Computed values

chalcopyrite MgSiAs2 [I-42d] by DFT (PBE) → lowest optical phonon at the zone centre (negative if imaginary) 76.30 cm⁻¹
Sn2Si3Ge5 [Cm] by PET-OMAD-S (machine-learned potential) → lowest optical phonon at the zone centre (negative if imaginary) 44.41 cm⁻¹
Zr3Si5C8 [P3m1], +2% uniaxial strain along [0001], other dimensions held by DFT (PBE) → lowest optical phonon at the zone centre (negative if imaginary) -25.12 cm⁻¹
Sn2Cu3Ni3 [Pm, no. 6] by PET-OMat-S (machine-learned potential) → lowest optical phonon at the zone centre (negative if imaginary) 91.73 cm⁻¹